| Compound | Symmetry | Case | Theory | Result |
|---|---|---|---|---|
| MgB9N | R-3m, #166 | substitutional Ag on the Mg site (Ag_Mg) | the study of a defect (r²SCAN, against HSE06's band edges) | energy of formation of the defect with the Fermi energy at the gap centre, in the growth limit that favours it 0.92 eV; E_form (lowest-energy defect site, midgap EF, growth conditions favouring the defect) 0.92 eV |
| Ca6Ge2O | P21/c, #14 | N at an interstitial site (N_i) | the study of a defect (r²SCAN, against HSE06's band edges) | energy of formation of the defect with the Fermi energy at the gap centre, in the growth limit that favours it -1.00 eV; interstitial formation energy at mid-gap (elemental reference) -3.72 eV |
| Cu2P7 | C2/m, #12 | substitutional Zr on the P site (Zr_P) | the study of a defect (r²SCAN, against HSE06's band edges) | energy of formation of the defect with the Fermi energy at the gap centre, in the growth limit that favours it 2.56 eV |
| Al2ZnGeN4 | I-42m, #121 | Cl at an interstitial site (Cl_i) | the study of a defect (r²SCAN, against HSE06's band edges) | energy of formation of the defect with the Fermi energy at the gap centre, in the growth limit that favours it 8.38 eV; interstitial formation energy at mid-gap (elemental reference) 6.31 eV |
| ZnMgSe2 | Pmn21, #31 | substitutional As on the Se site (As_Se) | the study of a defect (r²SCAN+rVV10, against HSE06's band edges) | energy of formation of the defect with the Fermi energy at the gap centre, in the growth limit that favours it 0.76 eV; E_form (lowest-energy defect site, midgap EF, growth conditions favouring the defect) 0.76 eV |
| CuGe12Si16P3 | P1, #1 | H at an interstitial site (H_i) | the study of a defect (r²SCAN, against HSE06's band edges) | energy of formation of the defect with the Fermi energy at the gap centre, in the growth limit that favours it 1.12 eV |
| ZrF4 | P21/c, #14 | Na at an interstitial site (Na_i) | the study of a defect (r²SCAN, against HSE06's band edges, with one trapped carrier's self-interaction removed) | energy of formation of the defect with the Fermi energy at the gap centre, in the growth limit that favours it -1.79 eV; E_f(Na_i) at EF = E_VBM + Eg/2 with μ_Na at its elemental value -3.12 eV |
| SrGeO3 | Pm-3m, #221 | substitutional Cr on the Ge site (Cr_Ge) | the study of a defect (r²SCAN, against HSE06's band edges) | energy of formation of the defect with the Fermi energy at the gap centre, in the growth limit that favours it -0.03 eV |
| Mg2Si2As3P | C2, #5 | substitutional Pd on the Si site (Pd_Si) | the study of a defect (r²SCAN, against HSE06's band edges) | energy of formation of the defect with the Fermi energy at the gap centre, in the growth limit that favours it 2.58 eV; E_form (lowest-energy defect site, midgap EF, growth conditions favouring the defect) 2.58 eV |
| SrSiN2 | P21/c, #14 | Au at an interstitial site (Au_i) | the study of a defect (r²SCAN, against HSE06's band edges, with one trapped carrier's self-interaction removed) | energy of formation of the defect with the Fermi energy at the gap centre, in the growth limit that favours it 4.84 eV; E_f(Au_i) at EF = E_VBM + Eg/2 with μ_Au at its elemental value 4.47 eV |
| Ta6BaO16 | Amm2, #38 | substitutional Ti on the Ta site (Ti_Ta) | the study of a defect (r²SCAN, against HSE06's band edges) | energy of formation of the defect with the Fermi energy at the gap centre, in the growth limit that favours it 0.66 eV |
| W2Ti3O12 | Pbcn, #60 | Rb at an interstitial site (Rb_i) | the study of a defect (r²SCAN, against HSE06's band edges, with one trapped carrier's self-interaction removed) | energy of formation of the defect with the Fermi energy at the gap centre, in the growth limit that favours it 0.36 eV; interstitial formation energy at mid-gap (elemental reference) -3.09 eV |
| monoclinic TiBa2O4 | - | Li at an interstitial site (Li_i) | the study of a defect (r²SCAN, against HSE06's band edges, with one trapped carrier's self-interaction removed) | energy of formation of the defect with the Fermi energy at the gap centre, in the growth limit that favours it -0.95 eV; interstitial formation energy at mid-gap (elemental reference) -1.07 eV |
| Sr2GeO4 | Pna21, #33 | Li at an interstitial site (Li_i) | the study of a defect (r²SCAN, against HSE06's band edges, with one trapped carrier's self-interaction removed) | energy of formation of the defect with the Fermi energy at the gap centre, in the growth limit that favours it -0.07 eV; interstitial formation energy at mid-gap (elemental reference) -1.36 eV |
| eulytite (Bi4Si3O12) | - | Co at an interstitial site (Co_i) | the study of a defect (r²SCAN, against HSE06's band edges) | energy of formation of the defect with the Fermi energy at the gap centre, in the growth limit that favours it 2.19 eV; interstitial formation energy at mid-gap (elemental reference) 2.16 eV |
| V2Ba2O7 | P-1, #2 | substitutional Ge on the vanadium site (Ge_V) | the study of a defect (r²SCAN, against HSE06's band edges) | energy of formation of the defect with the Fermi energy at the gap centre, in the growth limit that favours it 1.05 eV |
| MoSeS | P-3m1, #164 | substitutional Ge on the S site (Ge_S) | the study of a defect (r²SCAN+rVV10, against HSE06's band edges) | energy of formation of the defect with the Fermi energy at the gap centre, in the growth limit that favours it 1.60 eV |
| In2SbAs | P-4m2, #115 | K at an interstitial site (K_i) | the study of a defect (r²SCAN+rVV10, against HSE06's band edges) | energy of formation of the defect with the Fermi energy at the gap centre, in the growth limit that favours it 1.17 eV; interstitial formation energy at mid-gap (elemental reference) 0.07 eV |
| Sn2BeMgAs4 | I-4, #82 | substitutional Cu on the Mg site (Cu_Mg) | the study of a defect (r²SCAN+rVV10, against HSE06's band edges) | energy of formation of the defect with the Fermi energy at the gap centre, in the growth limit that favours it 0.19 eV; E_form (lowest-energy defect site, midgap EF, growth conditions favouring the defect) 0.19 eV |
| SiSeS | P21/c | Cd on Si's site | the study of a defect (r²SCAN+rVV10, against HSE06's band edges, with one trapped carrier's self-interaction removed) | energy of formation of the defect with the Fermi energy at the gap centre, in the growth limit that favours it 1.93 eV |
| LaAl3O6 | C2/c | interstitial Na | the study of a defect (r²SCAN, against HSE06's band edges, with one trapped carrier's self-interaction removed) | energy of formation of the defect with the Fermi energy at the gap centre, in the growth limit that favours it -0.49 eV; E_f(Na_i) at EF = E_VBM + Eg/2 with μ_Na at its elemental value -0.75 eV |
| Nb8Cu2O21 | C2/m, #12 | Mg at an interstitial site (Mg_i) | the study of a defect (r²SCAN, against HSE06's band edges, with one trapped carrier's self-interaction removed) | energy of formation of the defect with the Fermi energy at the gap centre, in the growth limit that favours it 2.36 eV; interstitial formation energy at mid-gap (elemental reference) -2.81 eV |
| AlHg2CuSe4 | I-4, #82 | Be at an interstitial site (Be_i) | the study of a defect (r²SCAN, against HSE06's band edges) | energy of formation of the defect with the Fermi energy at the gap centre, in the growth limit that favours it 1.25 eV; interstitial formation energy at mid-gap (elemental reference) -0.10 eV |
| MoBi6O12 | R-3, #148 | S at an interstitial site (S_i) | the study of a defect (r²SCAN, against HSE06's band edges) | energy of formation of the defect with the Fermi energy at the gap centre, in the growth limit that favours it -0.13 eV; interstitial formation energy at mid-gap (elemental reference) -1.05 eV |
| PbS | Cmcm, #63 | N at an interstitial site (N_i) | the study of a defect (r²SCAN+rVV10, against HSE06's band edges) | energy of formation of the defect with the Fermi energy at the gap centre, in the growth limit that favours it 3.11 eV; interstitial formation energy at mid-gap (elemental reference) 2.08 eV |
| cubic BP | - | substitutional Fe on the B site (Fe_B) | the study of a defect (r²SCAN, against HSE06's band edges) | energy of formation of the defect with the Fermi energy at the gap centre, in the growth limit that favours it 2.86 eV |
| ZnMg5N4 | Pmmn, #59 | H at an interstitial site (H_i) | the study of a defect (r²SCAN, against HSE06's band edges) | energy of formation of the defect with the Fermi energy at the gap centre, in the growth limit that favours it 0.02 eV |
| SiB3 | Imma | interstitial O | the study of a defect (r²SCAN, against HSE06's band edges) | energy of formation of the defect with the Fermi energy at the gap centre, in the growth limit that favours it 1.23 eV; interstitial formation energy at mid-gap (elemental reference) -3.70 eV |
| Mg4Te3S | Pmm2, #25 | substitutional As on the Te site (As_Te) | the study of a defect (r²SCAN+rVV10, against HSE06's band edges, with one trapped carrier's self-interaction removed) | energy of formation of the defect with the Fermi energy at the gap centre, in the growth limit that favours it 0.72 eV; E_form (lowest-energy defect site, midgap EF, growth conditions favouring the defect) 0.72 eV |
| Al2SnO4 | Ama2 | interstitial Cl | the study of a defect (r²SCAN, against HSE06's band edges, with one trapped carrier's self-interaction removed) | energy of formation of the defect with the Fermi energy at the gap centre, in the growth limit that favours it 1.79 eV; interstitial formation energy at mid-gap (elemental reference) 0.07 eV |
| Cu2Ba2S3 | C2/m, #12 | Zn at an interstitial site (Zn_i) | the study of a defect (r²SCAN+rVV10, against HSE06's band edges) | energy of formation of the defect with the Fermi energy at the gap centre, in the growth limit that favours it 1.92 eV; interstitial formation energy at mid-gap (elemental reference) 0.65 eV |
| GaInCu2Te2Se2 | C2, #5 | S at an interstitial site (S_i) | the study of a defect (r²SCAN+rVV10, against HSE06's band edges) | energy of formation of the defect with the Fermi energy at the gap centre, in the growth limit that favours it 1.77 eV; interstitial formation energy at mid-gap (elemental reference) 1.06 eV |